| compound | space group | theory | remark | formation energy [eV per atom] | experimental value |
|---|---|---|---|---|---|
| ZrTaFe7 | Cm | MACE-MPA-0 (machine-learned potential) | - | -0.13 | - |
| Ag2CuAu9 | C2/m | MACE-MPA-0 (machine-learned potential) | - | -0.03 | - |
| ordered In0.25Al0.75Te | P63mc | rev-vdW-DF2 | - | -0.34 | - |
| In5GaN3As3 | P3m1 | rev-vdW-DF2 | doubtful: it includes the strain energy of another functional's geometry | 0.23 | - |
| Hg3MgSTe3 | R3m | PBEsol | - | -0.29 | - |
| SnWMoS6 | P3m1 | rev-vdW-DF2 | - | -0.56 | - |
| Cr4CoRh | F-43m | r2SCAN | - | 0.35 | - |
| B2 LaP | - | MACE-MPA-0 (machine-learned potential) | - | -1.22 | LaP (NaCl type, Fm-3m): formation enthalpy -72.2 kcal/mol |
| Mn3Si | Pm-3n | HSE06 | doubtful | 0.07 | Mn3Si (Fm-3m): formation enthalpy -137 kJ/mol (298 K) |
| Pb3Hg2S5 | I4/mmm | HSE06 | - | -0.34 | - |
| Ba2Na4Sn2SeS5Te2 | Cm | PET-OMat-S+D3(BJ) (machine-learned potential) | - | -1.19 | - |
| Ta5Ni | P4/mmm | MACE-MPA-0 (machine-learned potential) | - | -0.05 | - |
| ordered AlTe0.5Se0.5 | P3m1 | r2SCAN+D3(BJ) | - | -0.58 | - |
| CdPbMg2O4 | Pmm2 | LDA | doubtful: it includes the strain energy of another functional's geometry | -1.88 | - |
| Ti3MoCo2Si2Ge | Ima2 | HSE06 | doubtful: it includes the strain energy of another functional's geometry | -0.61 | - |
| NiPd3InSn | P3m1 | OFR2 | - | -0.36 | - |
| V3Al | P4/mmm | PET-OMAD-S (machine-learned potential) | - | -0.10 | - |
| HgMg2S2Se | P3m1 | PBEsol | - | -0.96 | - |
| Na2TlPO4 | I-42m | MS1 | - | -2.03 | - |
| Hf2ZrSn2S10 | P-3m1 | optB88-vdW | doubtful: it includes the strain energy of another functional's geometry | -1.41 | - |
| WSnSSe2Te | P3m1 | rev-vdW-DF2 | - | -0.18 | - |
| Ni3GeS4 | Pmm2 | SevenNet-l3i5 (machine-learned potential) | - | -0.32 | - |
| MgScTa | I4mm | MS0 | - | 0.15 | - |
| Hf3GaN2 | Immm | r2SCAN | - | -1.17 | - |
| TiV5 | Cmmm | HSE06 | - | 0.05 | - |
| MgInGaTe4 | I-4 | PBEsol | - | -0.44 | - |
| HfPt2Se6 | C2/m | r2SCAN+rVV10 | - | -0.78 | - |
| Ga2AlAs2Bi | P3m1 | GAM | - | 0.05 | - |
| MgSnAs2 | Cm | PET-MAD-S 1.6 (machine-learned potential) | - | -0.36 | - |
| CClN | I4mm | HSE06+D3(BJ) | doubtful: it includes the strain energy of another functional's geometry | 0.34 | - |
| Co2PdPtNi8 | C2/m | optPBE-vdW | doubtful: it includes the strain energy of another functional's geometry | 0.02 | - |
| Lu4SbSe3 | I4/mmm | MACE-MPA-0 (machine-learned potential) | - | -1.44 | - |